First-principles data

Within scalar-relativistic MP2, a single gas-phase pair of neutral Cr and Pt atoms (lowest electronic state found, spin-unrestricted) (remark: unlike r2SCAN's) is found to have a N↑ − N↓ at 1.5 Å separation of 2. interstitial O$_{2}$ in an amorphous In–Ga–Zn oxide with atomic ratio In:Ga:Zn = 10:1:1 (at a site beside a void where it rests at charge 0 as a triplet O2 molecule, with O bonded to In at 2.54 Å, and O bonded to Zn at 2.39 Å) was studied in r²SCAN (remark: a learned potential made the glass; not checked against measurements, and a related check on crystals missed; one site in one model), where its U_eff equals 0.53 eV.